Computed values

lead chloride PbCl2 [Fm-3m, #225] | r2SCAN | calculated smallest direct gap: 4.45 eV; vs observed: PbCl2 (orthorhombic, Pnma): band gap 4.88 eV (298 K)
Cs2PdBr4Cl2 [I4/mmm] | r2SCAN | atomic volume: 33.4 Å³ per atom
francium sodium lanthanum chloride Fr2NaLaCl6 [Fm-3m, #225] | DD-r2SCANH with spin-orbit coupling | DD-r²SCANH direct–fundamental gap difference E_g,dir − E_g: 0.00 eV
potassium tantalum fluoride KTaF6 [Cmcm, #63] | PBE | volumetric mass density: 2.52 g/cc | formation energy with respect to competing phases: 12 meV/atom | cohesive energy E_c: 5.27 eV per atom